With DFT (LDA), we obtain for the (0001) surface of hexagonal Gd2O3 [P-3m1] (17.3 Å film) a specific surface energy of 1.04 J/m^2. Experiment gives Si3N4 (phase not stated) a mean surface energy of 1.8 J/m² (clean powder). With DFT-PBE, we obtain for beta-Si₃N₄(0001) (7.3 Å film) (remark: doubtful: it includes the strain energy of another functional's geometry) a specific surface energy of 2.70 J/m^2. With DFT-PBE, we obtain for Ge1 N4 Si2(010) [No. 11] (4.4 Å film) (remark: doubtful: it includes the strain energy of another functional's geometry) a specific surface energy of 2.50 J/m^2. Calculations on the (10-10) surface of WN [P63mc] (7.5 Å film) with DFT-PBEsol yield a specific surface energy of 1.62 J/m^2. With DFT (r2SCAN), we obtain for In1 N5 Sc3 Y1(110) [No. 107] (6.9 Å film) a specific surface energy of 1.12 J/m^2. With PET-OMAD-S (machine-learned potential), we obtain for Al1 N4 Sc1 Y2(112̄0) [No. 160] (6.5 Å film) a specific surface energy of 1.95 J/m^2. With DFT-PBE, we obtain for the (11-20) surface of Pb4C3Ge [P3m1] (5.9 Å film) a specific surface energy of -0.50 J/m^2. Calculations on the (001) surface of B20 CoSi [P213] (11.0 Å film) with DFT (LDA) (remark: doubtful: it includes the strain energy of another functional's geometry) yield a specific surface energy of 2.38 J/m^2. Calculations on the (11-20) surface of GaAl3Sb4 [R3m] (4.4 Å film) with BLYP+D3 (remark: doubtful: it includes the strain energy of another functional's geometry) yield a specific surface energy of 0.59 J/m^2. With SevenNet-l3i5 (machine-learned potential), we obtain for Co1 Ir1 Ni1 Si6(100) [No. 107] (5.7 Å film) a specific surface energy of 1.41 J/m^2. With DFT-PBEsol, we obtain for the (110) surface of ZrCoBi [F-43m] (10.9 Å film) a specific surface energy of 1.68 J/m^2. With DFT-PBE, we obtain for Al5 Ni1(100) [No. 65] (5.9 Å film) a specific surface energy of 1.08 J/m^2. As measured, Pb (Fm-3m) has a mean surface energy of 0.56 J/m² (generally measured just below the melting point). With DFT-PBEsol, we obtain for hcp Pb(0001) (8.9 Å film) a specific surface energy of 0.49 J/m^2. With DFT (LDA), we obtain for B20 NiSi(001) (4.5 Å film) a specific surface energy of 1.46 J/m^2. With DFT (LDA), we obtain for the (10-10) surface of MoAl5 [P6322] (8.5 Å film) (remark: doubtful: it includes the strain energy of another functional's geometry) a specific surface energy of 2.19 J/m^2. With DFT-PBE, we obtain for Al2 B2 N3 P1(010) [No. 8] (6.7 Å film) a specific surface energy of 1.01 J/m^2. Calculations on Mg1 O6 V2(010) [No. 12] (5.2 Å film) with DFT-PBE yield a specific surface energy of 0.30 J/m^2. With SevenNet-l3i5 (machine-learned potential), we obtain for Fe1 Ru1 Sc1 Ta1(110) [No. 99] (6.6 Å film) a specific surface energy of 1.70 J/m^2. Calculations on tetragonal Pt₂Si(100) (9.9 Å film) with revPBE yield a specific surface energy of 1.50 J/m^2. Calculations on Al1 Cu1 Ni1(112̄0) [No. 156] (5.3 Å film) with PET-OMat-S (machine-learned potential) yield a specific surface energy of 1.57 J/m^2. With DFT (r2SCAN), we obtain for O4 Si1 Ti1(100) [No. 31] (8.4 Å film) (remark: doubtful: it includes the strain energy of another functional's geometry) a specific surface energy of 1.56 J/m^2. Calculations on the (001) surface of MnP-type IrSi [Pnma] (6.3 Å film) with MACE-MPA-0 (machine-learned potential) yield a specific surface energy of 2.13 J/m^2. Calculations on the (100) surface of MnGaGe [P4/nmm] (9.9 Å film) with DFT (LDA) (remark: doubtful: it includes the strain energy of another functional's geometry) yield a specific surface energy of 1.55 J/m^2. With SevenNet-l3i5 (machine-learned potential), we obtain for S1 Se1 Zn2(112̄0) [No. 156] (3.9 Å film) a specific surface energy of 0.27 J/m^2. With rigid-ion Morse (force field), we obtain for Mg1 O2 Zn1(010) [No. 26] (16.8 Å film) a specific surface energy of 1.22 J/m^2. With DFT-PBEsol, we obtain for trirutile CoTa₂O₆(001) (9.0 Å film) a specific surface energy of 2.20 J/m^2. Calculations on Ge1 O4 Si1(100) [No. 31] (8.3 Å film) with SevenNet-l3i5 (machine-learned potential) yield a specific surface energy of 1.95 J/m^2. Calculations on the (001) surface of rock-salt SrS [Fm-3m] (17.7 Å film) with DFT-PBE (remark: doubtful: it includes the strain energy of another functional's geometry) yield a specific surface energy of 0.35 J/m^2. With DFT-PBE, we obtain for the (110) surface of rock-salt ZrN [Fm-3m] (8.0 Å film) (remark: doubtful: it includes the strain energy of another functional's geometry) a specific surface energy of 2.65 J/m^2. Calculations on the (11-20) surface of SnPbSi6 [R3m] (12.3 Å film) with PBE+SOC (remark: doubtful: it includes the strain energy of another functional's geometry) yield a specific surface energy of 0.73 J/m^2. Calculations on Mg2 S1 Se1(112̄0) [No. 160] (6.1 Å film) with DFT (r2SCAN) (remark: doubtful: it includes the strain energy of another functional's geometry) yield a specific surface energy of 0.62 J/m^2. With DFT-PBE, we obtain for the (11-20) surface of 2H-AgCoO2 [P63/mmc] (4.3 Å film) a specific surface energy of 1.33 J/m^2.